DFT results

Within binary-encounter-Bethe (BEB) theory on Hartree-Fock orbitals with an ωB97M-V threshold, gaseous CHF3 (name: trifluoromethane) (remark: not checked against measurements; its ionization threshold is unsure) is found to have an electron-impact TICS at 200 eV of 4.37 Å², an electron-impact TICS at 500 eV of 2.96 Å² and an electron-impact TICS at 1000 eV of 1.91 Å². gaseous GeCl2(thf) (name: dichloro(tetrahydrofuran)germanium) was studied in binary-encounter-Bethe (BEB) theory on Hartree-Fock orbitals with an ωB97M-V threshold (remark: not checked against measurements), where its Maxwell-averaged electron ionisation rate coefficient ⟨σv⟩ at Te = 2 eV equals 4.8e-16 m³/s, its Maxwell-averaged electron ionisation rate coefficient ⟨σv⟩ at Te = 3 eV equals 4e-15 m³/s, its Maxwell-averaged electron ionisation rate coefficient ⟨σv⟩ at Te = 5 eV equals 2.6e-14 m³/s and its Maxwell-averaged electron ionisation rate coefficient ⟨σv⟩ at Te = 10 eV equals 1.4e-13 m³/s. Within DFT (r2SCAN), D513 Cu2Al3(11-20) under a thin melt-quenched SiO2 layer (layer loading 38 atoms per square nanometre, mean of 2 model structures, 142 Å² cell in plane) (remark: a learned potential made the layer) is found to have a mean Al–O bond distance across the interface between added atoms and substrate of 1.84 angstrom, a mean Al–Si bond distance across the interface between added atoms and substrate of 2.59 angstrom, a mean Cu–O bond distance across the interface between added atoms and substrate of 2.12 angstrom and a mean Cu–Si bond distance across the interface between added atoms and substrate of 2.30 angstrom. Tricarbonyl(trimethylenemethane)ruthenium adsorbed on a full inhibitor layer of trimethoxy(phenyl)silane (bound by SiPh(OMe)3 + H* → SiC8H11O2* + CH4O; 2.1 per nm²) on amorphous SiO2 with 4.1 OH/nm² (1.45 nm² periodic slab model) was studied in transition-state theory on HSE06-D3(BJ)//r2SCAN+rVV10 (remark: not checked against measurements; one patch of a glass that a learned potential made; the slab has a lower form; with estimated vibrations), where its Arrhenius desorption activation energy of the intact molecule at 250 °C equals 0.58 eV, its log10(k_des/s⁻¹) for molecular desorption at 150 °C equals 10.7, its log10(k_des/s⁻¹) for molecular desorption at 250 °C equals 12.0 and its log10(k_des/s⁻¹) for molecular desorption at 350 °C equals 12.9. Within harmonic transition-state theory on optB88-vdW//rev-vdW-DF2, the reaction Ru(EtCp)(dmpd)* → Ru(cyclo[C(CHCH3)CHCHCHCH])(dmpd)* + H* on Ru(0001) (dmpd: 2,4-dimethylpentadienyl) (remark: the same calculation in rev-vdW-DF2 missed its lab check on barriers) is found to have a log10 of the reverse rate coefficient in s⁻¹ per surface site at 300 °C, for unit coverages of the reacting species of -12.3 and a log10 of the fraction of gas-phase collisions with the surface that lead to reaction at 300 °C of 0.0. Within scalar-relativistic Hartree-Fock, a single gas-phase pair of neutral Ne and Sc atoms (ΔE = E_pair − ΣE_atom, lowest electronic state identified) (remark: not checked against measurements) is found to have an interaction energy at a separation of 0.9 Å of 71.68 eV, an interaction energy at a separation of 1 Å of 49.63 eV, an interaction energy at a separation of 1.1 Å of 34.18 eV, an interaction energy at a separation of 1.2 Å of 23.04 eV, an interaction energy at a separation of 1.3 Å of 15.24 eV and an interaction energy at a separation of 1.4 Å of 9.983 eV. A15 Nb3Ir (at the r2SCAN equilibrium geometry) was studied in LAK, where its ρ₀ × λ, isotropic constant electron mean free path equals 15.2 ×10⁻¹⁶ Ω m². Within rev-vdW-DF2, trimethylaluminum (TMA) adsorbed on clean Ni(100) (not dissociated, surface concentration 1.04E14 cm-2) (remark: at best metastable, as a reacted form is lower in r2SCAN+rVV10) is found to have a shortest bond from adsorbate Al to surface Ni of 2.33 angstrom. An O atom (bonded to 3 Ga; 2.85 Å from the defect) at an O vacancy (charge +2; the missing O was bonded to 2 In, 1 Ga and 1 Zn; nearest metals Zn at 2.5 Å, In at 2.5 Å, Ga at 2.7 Å, In at 2.8 Å and Zn at 3.1 Å) in a-InGaZnO4 was studied in HSE06 on r2SCAN geometries (remark: such values missed their lab check; a learned potential made the glass), where its oxygen-17 quadrupolar coupling C_Q equals 5.38 MHz. cyclo[CH2CH2CH2CH2CH2CH2] adsorbed on Si-terminated C54-TiSi2(111) was studied in rev-vdW-DF2, where its ZPE change on adsorption equals 0 eV, its Bader net charge Q_ads equals -0.06 e, its work-function difference between the surface with and without the adsorbate, one adsorbate per 1.36 nm² equals -0.13 eV and its highest unscaled harmonic adsorbate frequency ω_max equals 2955 cm-1. Within HSE06-D3//r2SCAN+rVV10, SiH3 adsorbed on hydroxylated α-Al2O3(0001), with 15.3 bridging OH per nm² (coverage 0.73 per nm², intact) (remark: not checked against measurements) is found to have an energy of adsorption, negative when adsorption is favorable of -0.39 eV. Within RPBE + harmonic transition-state theory on rescaled rev-vdW-DF2 geometries and vibrations, near-surface diffusion of atomic N into the W(110) slab (5.3 N/nm² adlayer (3/cell), weakest-bound atom, subsurface ≤ 2.15 Å deep → 2.15–4.3 Å deep, most stable site of each range, rest on the surface) (remark: not checked against measurements) is found to have a decimal logarithm of the rate constant k in reciprocal seconds at 200 °C of -8.8, a decimal logarithm of the rate constant k in reciprocal seconds at 300 °C of -5.1 and a decimal logarithm of the rate constant k in reciprocal seconds at 400 °C of -2.4. the gas-phase reaction CH3C(CH3)C(CH3)CH3 → CH3C(CH2)C(CH3)CH3 + H was studied in optB88-vdW//PBE0-D3(BJ) (remark: not checked against measurements), where its ΔH_298K of reaction equals 344.7 kJ mol⁻¹. The point defect Ta_Si in 3C-silicon carbide (F-43m) was studied in hybrid DFT (HSE06), where its r_min(Ta–C), charge state q = +1 equals 2.01 angstrom and its distance of the Ta atom from the lattice site, charge +1 equals 0.01 angstrom. A Zn atom (bonded to 4 O; 2.45 Å from the defect) at interstitial H (charge +1; as a hydroxyl; nearest metals Zn at 2.4 Å, Zn at 2.6 Å, Zn at 2.6 Å, In at 2.7 Å and Zn at 2.8 Å) in indium zinc oxide (amorphous, 1 In per 2 Zn) was studied in DFT (r2SCAN) (remark: not checked against measurements; a learned potential made the glass; without the cell's charged background, about 0.2 eV higher per unit of positive charge; with the core hole its sign may differ), where its ΔEB(Zn 1s, initial state) with respect to the pristine-film Zn average equals 0.43 eV and its Zn 1s binding energy shift without final-state effects, relative to the same atom in the absence of the defect equals 0.23 eV. CO2* on the Mo/N-terminated β-Mo2N(001) surface was studied in optB88-vdW//rev-vdW-DF2 (remark: the same calculation in rev-vdW-DF2 missed its lab check), where its Ead (negative = bound) equals -1.94 eV and its formation energy relative to H2O(g), CH4(g) and H2(g) equals -0.07 eV. the reaction Ti(N(CH3)2)2(NH)Cl2* → Ti(N(CH3)2)2(HCl)NCl* on N/Ti-terminated TiN(100) was studied in harmonic transition-state theory on RPBE//rev-vdW-DF2, where its log₁₀ of the forward rate constant kf (s⁻¹) at 200 °C equals -3.8, its log₁₀ of the forward rate constant kf (s⁻¹) at 300 °C equals -0.8, its log₁₀ of the forward rate constant kf (s⁻¹) at 400 °C equals 1.4 and its log10 kb(300 °C) in s⁻¹, backward reaction equals 12.1. The point defect Ta_Al in wurtzite aluminum nitride (q = +2) was studied in DFT-PBEsol, where its Ta self-force constant along the softest principal axis equals 34.3 eV/Å², its on-site IFC of Ta (intermediate axis) equals 42.9 eV/Å² and its on-site force constant of Ta along the stiffest direction equals 42.9 eV/Å². a shorted capacitor of wurtzite Al0.67Sc0.33N (0001) between N-ended ZrN(111) electrodes (8 cation planes thick, ordered alloy with zigzag chains of the rarer cation, rock-salt ZrN strained to fit the film, abrupt single-domain model) was studied in PBEsol on r2SCAN+rVV10 geometries (remark: not checked against measurements; an electrode reconstructed), where its out-of-plane electric field E_film (negative if opposed to the polarization P) equals -4.1 MV/cm. Within ωB97M-V/SMD//B3LYP-D4, the aqueous reaction H2SO4 + Si(OH)(NHSiH3)3 → SiH3(NH2) + Si(OH)(NHSiH3)2(OS(O)2(OH)) (undissociated molecules at 1 mol/L in pure water, no explicit solvent) (remark: checked against only a few measurements) is found to have a free energy of reaction ΔGr (T = 25 °C) of -54.1 kJ mol⁻¹ and an electronic energy of reaction of -62.9 kJ mol⁻¹. In-site-doped InGaZnO4 (R3m, Sn/(Sn + In) = 6.25 at.%, N_Sn = 7.7×10²⁰ cm⁻³) (Ga/Zn layer-ordered crystal, periodic neutral dopants, pristine r2SCAN cell, no SOC) was studied in TASK on r2SCAN geometries (remark: not checked against measurements), where its electron Fermi energy (EF − Ec) with the donors replaced by host atoms and their electrons compensated by jellium equals 0.925 eV. HfCl4 adsorbed on a full inhibitor layer of aniline (bound by aniline + OH* → C6H6N* + H2O; 3.9 per nm²) on amorphous Ta2O5 with 4.7 OH/nm² (in-plane cell area 1.27 nm², pressure of the gas 10 Pa) was studied in transition-state theory on optB88-vdW//r2SCAN+rVV10 (remark: not checked against measurements; one patch of a glass that a learned potential made; the slab has a lower form; with estimated vibrations), where its log10 θ_mol,eq (fractional, non-reactive) at 250 °C equals -6.6. Within RPBE, a periodically ordered alloy containing 1 C_Si per 16 Si lattice sites in silicon (Si) (Fd-3m) (Si15C (F-43m), uncharged cell, pure shear stress on (111) along [11-2], other stresses zero) is found to have a τ_true at shear strain γ = 21% of 7.03 GPa, a τ_true at shear strain γ = 24.5% of 7.21 GPa, a τ_true at shear strain γ = 28% of 7.26 GPa and a τ_true at shear strain γ = 31.5% of 7.04 GPa. Within PW6B95-D3(BJ)//ωB97X-D3(BJ), the gas-phase ligand-exchange reaction NbCl5 + SiH2I2 → NbCl4I + SiH2ClI (remark: not checked against measurements) is found to have an enthalpy barrier at 298 K with respect to the free reactants on the singlet potential energy surface of 52.3 kJ mol⁻¹. Within PBEsol (partly with r2SCAN force constants) + T-matrix and Boltzmann transport, the point defect Cr_B in c-boron arsenide (q = +1, S = 2/2, without phonon–carrier scattering, n_def = 1×10²⁰ cm⁻³) (remark: the same calculation in r2SCAN missed its lab check on dopants that give free carriers; leaves out scattering by the defect's spin or reorientation; from a small supercell, whose images affect the defect strongly) is found to have a lattice thermal conductivity at room temperature with defect scattering from the mass difference only of 354 W/m·K and a lattice thermal conductivity at room temperature with defect scattering from force-constant changes only of 130 W/m·K. gaseous AlHMe2⁻ (doublet, anion of: hydridodimethylaluminium (DMAH)) was studied in ωB97X-D3(BJ) (remark: the ion is at best metastable), where its distance between the central Al atom and a coordinating H atom equals 1.643 angstrom, its distance between the central Al atom and a coordinating C atom equals 2.018 angstrom, its C–Al–C interatomic angle equals 110 degrees and its angle between the Al–C and Al–H bonds equals 111 degrees. an O vacancy near the interface of amorphous HfO2 on amorphous InGaZn4O7 (2.9 Å into the amorphous InGaZn4O7 from interface 2, total charge 0, reaction: the O vacancy + H2 → 2 H on its cations) was studied in HISS (remark: one path at one site in one model; the reactants have a lower arrangement; not checked against measurements), where its forward reaction barrier equals 0.56 eV and its ΔE = E_final − E_initial equals -1.19 eV. Within detailed balance with unit sticking on RPBE//rev-vdW-DF2, atomic Cl adsorbed on Si-terminated ZrSi2(021) (axes c < a < b) (remark: the same calculation in rev-vdW-DF2 missed its lab check on binding energies) is found to have a log10 of the thermal desorption rate constant k_des in s⁻¹ at 200 °C of -21.7, a log10 of the thermal desorption rate constant k_des in s⁻¹ at 300 °C of -15.4 and a log10 of the thermal desorption rate constant k_des in s⁻¹ at 400 °C of -11.0. Within RPBE on rescaled r2SCAN geometries, a free-standing 1.09 nm thick (110) film of Ir (Fm-3m) (8 atomic layers, with 9.5 F atoms/nm² adsorbed in an ordered layer on the top face) (remark: not checked against measurements) is found to have an E_ads per F atom (vs. ½ F2, negative = exothermic, ZPE excluded) of -2.60 eV. wurtzite AlN co-doped with Mg (8.33% of cation sites) and Ti (8.33% of cation sites) ((0001)-oriented film at -2% biaxial strain, single Al40Mg4Ti4N48 special quasirandom structure, monodomain) was studied in r2SCAN+rVV10 (remark: not checked against measurements), where its piezoelectric tensor component e33 equals 1.38 C m⁻², its piezoelectric tensor component e31 equals -0.71 C m⁻², its piezoelectric tensor component e15 equals -0.41 C m⁻² and its piezoelectric stress constant e31,f of a clamped thin film equals -1.15 C m⁻². Within B2GP-PLYP-D3(BJ)//ωB97X-D3(BJ), gaseous CFBr (name: bromofluoromethylene) is found to have a vertical ionisation energy (VIE) of 10.47 eV and an adiabatic ionisation energy of 9.70 eV. An O atom (bonded to 1 In, 2 Ga and 1 Zn; 2.63 Å from the defect) at an O vacancy (charge 0; the missing O was bonded to 1 In and 2 Ga; nearest metals Ga at 1.6 Å, Ga at 1.7 Å, In at 2.0 Å, Ga at 3.0 Å and Ga at 3.3 Å) in amorphous In-Ga-Zn oxide (In:Ga:Zn = 1:4:1) was studied in DFT (r2SCAN) (remark: such values missed their lab check; a learned potential made the glass), where its oxygen-17 quadrupolar coupling C_Q equals -2.73 MHz and its quadrupolar asymmetry parameter ηQ equals 0.30.